* Hf3CdC (Cmcm, No. 63): PET-OMat-S (machine-learned potential) atomic volume 18.3 Å3/atom
* Ti4RuNiAl6 (Imm2, No. 44): MACE-MPA-0 (machine-learned potential) atomic volume 15.1 Å3/atom